Simulation summary

porous organosilicate glass (SiCOH) with two methyl groups to three Si (modelled as Si27C18O45H54), reaction Si-O + H2O → Si-OH + H-O of one molecule with one Si-O bond, at one 1.62 Å bond picked as typical, with the attacked Si bonded to 3 O and 1 C, and the leaving O to 2 Si at an angle of 141° to the bond, in the product | r2SCAN+rVV10 (remark: the glass is a bond-switching model) | distance between the attacked Si and the leaving O: 3.31 Å | Si···O separation of the attacked centre and the guest molecule's O: 1.65 Å | separation between the incoming molecule's O and the transferred H: 1.79 Å | O(leaving)–H(transferred) distance: 0.98 Å
amorphous SiO2 structure of typical density obtained via bond-switching moves, reaction Si-O + HF → Si-F + H-O of one molecule with one Si-O bond, at one 1.61 Å bond picked as typical, with the attacked Si bonded to 4 O, and the leaving O to 2 Si at an angle of 141° to the bond, in the product | r2SCAN+rVV10 (remark: the glass is a bond-switching model) | distance between the attacked Si and the leaving O: 3.34 Å | Si···F separation of the attacked centre and the guest molecule's F: 1.59 Å | separation between the incoming molecule's F and the transferred H: 2.11 Å | O(leaving)–H(transferred) distance: 0.96 Å
amorphous Si36F8O68 representing fluorosilicate glass (SiOF) with 7 at.% F, reaction Si-O + HCl → Si-Cl + H-O of one molecule with one Si-O bond, at one 1.62 Å bond picked as typical, with the attacked Si bonded to 4 O, and the leaving O to 2 Si at an angle of 142° to the bond, in the product | r2SCAN+rVV10 (remark: the glass is a bond-switching model) | distance between the attacked Si and the leaving O: 3.25 Å | Si···Cl separation of the attacked centre and the guest molecule's Cl: 2.03 Å | separation between the incoming molecule's Cl and the transferred H: 2.53 Å | O(leaving)–H(transferred) distance: 0.96 Å
P2O5-SiO2 glass with an atomic ratio Si:P of 8:1 (model composition Si32P4O74), reaction Si-O + NH3 → Si-NH2 + H-O of one molecule with one Si-O bond, at one 1.63 Å bond picked for a low transition state and for a low product, with the attacked Si bonded to 4 O, and the leaving O to 1 P and 1 Si at an angle of 155° to the bond, with the molecule beside it, before it reacts | r2SCAN+rVV10 (remark: the glass is a bond-switching model) | distance between the attacked Si and the leaving O: 1.74 Å | Si···N separation of the attacked centre and the guest molecule's N: 1.97 Å | separation between the incoming molecule's N and the transferred H: 1.02 Å | O(leaving)–H(transferred) distance: 2.53 Å